Computed values

compound, symmetry, case, theory, remark, result
tetragonal Ga2MgN4Sn(102) slab, I-4, -, DFT-r2SCAN, -, surface energy σ 1.90 J/m^2
rhombohedral AsGaSZn, R3m, -, a fit to the RPA's screening (on r2SCAN's bands), -, screening parameter μ 1.23 Å⁻¹
orthorhombic CaSiSr, Pnma, -, DFT-HSE06, -, calculated Eg (direct) 0.86 eV
triclinic As7Cu20NbO40, P1, -, r2SCAN+U, -, formation energy per atom -1.15 eV/atom
K3Ta4O12, Im-3m, -, DFT-HSE06, -, calculated bandgap 0.00 eV
orthorhombic Fe5Mn3, Cmmm, -, DFT-r2SCAN, -, incompressibility 121 GPa
triclinic Hf14O32ReZr, P1, -, DFT-r2SCAN, -, formation energy per atom -3.63 eV/atom
orthorhombic As2Ba2Cd(010) slab, Cmc2_1, -, DFT-r2SCAN, -, surface energy σ 0.64 J/m^2
CaCu3Co4O12, Im-3, -, DFT-r2SCAN, -, density 6.21 g/cm^3; energy above the lowest-energy combination of other phases 12 meV atom⁻¹; atomisation energy per atom 4.60 eV/atom; electronic DOS g(EF) 0.48 per eV per atom
tetragonal AlBa24Mn7O40, I-4m2, -, r2SCAN+U, -, volume 17.3 Å^3/atom
cubic Co24Fe7Ta, Pm-3m, -, DFT-r2SCAN, -, formation energy per atom 0.00 eV/atom
monoclinic S4SiTl4, Cc, -, G0W0@r2SCAN (with r2SCAN's spin-orbit coupling added), -, calculated lowest direct energy gap at the G0W0 level including spin–orbit interaction 3.00 eV; lowest direct bandgap relative to the fundamental bandgap (one-shot GW with spin-orbit interaction) 0.31 eV
Bi3MnNb12O36, P1, (120) surface, DFT-r2SCAN, perhaps lowered by a distortion, surface energy σ 0.99 J/m^2
tetragonal MnRh2Sc, P4/mmm, -, DFT-r2SCAN, -, volume 15.2 Å^3/atom
cubic CdHg3Te4, P-43m, -, HSEsol, -, volume 34.0 Å^3/atom
LiMnI3, R-3, -, r2SCAN+U+rVV10, -, formation energy per atom -1.02 eV/atom
triclinic CuFe2O12V3, P-1, -, r2SCAN+U, -, maximum atomic magnetic moment μ_max 3.94 μ_B; μ_0M_s 0.00 T; energy of the lowest non-ferromagnetic order relative to the ferromagnetic state -11 meV per magnetic atom
CaCo2O4, I41/a, (211) surface, r2SCAN+U, -, E_ads(CO) on a metal or metalloid ion -1.01 eV
triclinic As16FeSb16Sn16Zn15, P1, -, r2SCAN+rVV10, -, calculated bandgap 0.27 eV
double perovskite La2MnO6Ti, -, -, DFT-r2SCAN, -, formation energy per atom -3.34 eV/atom
hexagonal AuIn3Pd5, P6_3/mcm, -, DFT-r2SCAN, -, volume 17.0 Å^3/atom
orthorhombic GaO6Y3(110) slab, Cmc2_1, -, the study of adsorption in HSE06+D4 (starting from r2SCAN's structures), at this coverage, "H* adsorption energy ΔE_ads (hybrid DFT, HSE06+D4) 1.065 eV"
rhombohedral Bi2MgTe4, R-3m, -, DFT-HSE06, -, calculated Eg (direct) 1.18 eV; calculated Eg (with SOC) 0.12 eV
rhombohedral BiIn2Te, R-3m, -, DFT-r2SCAN, -, G-modulus 20 GPa; Young's modulus 52 GPa